With r2SCAN, we obtain for Sr₂Ru₇O₁₈ (space group P1̄) a Vzz at the Sr nucleus of 4.50 ×10²¹ V/m², an asymmetry parameter of the electric field gradient at Sr of 0.99, a magnitude of the Sr quadrupole coupling constant of 33.2 MHz and a max. NQR freq. (Sr) of 5.06 MHz.

With r2SCAN, we obtain for Y4RuGe8 (space group Pmm2) a C_abs/V of a small sphere in water (400–700 nm) of 16 μm²/μm³ and a C_abs/V of a small sphere in water (700–1350 nm) of 6.7 μm²/μm³.